Simulation summary

Formula, Case, Method, Remark, Result
initially clean a-InGaZnO4 after O → 2 F exchange at 0.9 O sites per nm², "removal of one surface atom as ZnF2(g), 1.16 nm² slab cell", HSE06//r2SCAN+rVV10, not checked against measurements; an upper bound; one patch of a glass that a learned potential made, "minimum removal energy over the sites sampled, any ligands coming from the surface 4.22 eV"
antipolar orthorhombic (Pbca) Hf0.5Zr0.5O2 doped with 6.25 cat.% Si, "+3% biaxial strain relative to the polar phase's (111) plane, lowest-energy orientation for this phase, one Hf15Zr15Si2O64 SQS cell", LDA, not checked against measurements, ΔE relative to the m-phase film 79.6 meV per formula unit
[ReOF5(H2O)] species in an aqueous medium, singlet complex with a pentagonal-bipyramidal structure, ωB97M-V/SMD//B3LYP-D4 with no outer waters, -, Re IAO atomic charge 2.53 e; average intrinsic atomic orbital (IAO) charge per F ligand -0.49 e; oxo ligand charge (IAO) -0.35 e; aqua ligand charge (IAO) 0.28 e; IAO charge on the most positive H 0.461 e
m-HfO2, "Hf-site Cu (CuHf), N↑ − N↓ equivalent to 1 μB at q = -2 and 0 μB at q = -3", DD-r2SCAN, -, ΔQ (-2/-3) 2.38 amu^½ Å; largest shift in atomic position between the relaxed -2 and -3 charge states 0.25 Å
Ti_Si defect 0.4 Å beneath the Sc-terminated (010) surface of ScSi, axes c < a < b, BEEF-vdW on rescaled rev-vdW-DF2 geometries, "the same calculation in rev-vdW-DF2 missed its lab check on pure metals; magnetic, but relaxed without spin", substitutional energy of Ti at the Si site (μ_Ti and μ_Si from the pure solids) 2.79 eV
"bare cubic TaN(100), distorted", "O atom (bonded to Mo, and to Ta of the surface; one of 2 alike) of intact adsorbed MoO2Cl2, coverage 0.65 per nm²", RPBE ΔSCF on r2SCAN+rVV10 geometries, "its lab check passed, but had no case like this; the thin slab distorts; the surface is metastable, as it has a lower form; the slab is probably too thin, so it may be 0.4 eV off", Fermi-referenced O 1s XPS binding energy calibrated to a single measured peak 530.13 eV
non-crystalline Ga-Zn oxide of metal composition Ga:Zn = 1:1, "O atom (bonded to 1 Ga and 3 Zn; to 1 Ga and 2 Zn without the defect; 2.68 Å from the defect) at an O vacancy holding one H (charge -1; as H on metal; the missing O was bonded to 2 Ga and 1 Zn; nearest metals Ga at 1.9 Å, Zn at 1.9 Å, Ga at 2.4 Å, Zn at 3.2 Å and Ga at 3.3 Å)", HSE06 on r2SCAN geometries, "such values missed their lab check; a learned potential made the glass; metals trap two of the electrons, and in HSE06 such forms are almost never as stable as charge +1", nuclear quadrupole coupling constant C_Q of ¹⁷O 2.54 MHz
"vacancy-compensated Mg-doped wurtzite Al0.67Sc0.33N (Mg on 18.8% of cation sites, vacancies on 6.25% of N sites)", "stress-free, Al23Sc16Mg9N45 SQS supercell, one configuration", r2SCAN+rVV10, -, static dielectric constant perpendicular to c at fixed strain 9.38; static dielectric constant along c at fixed strain 14.98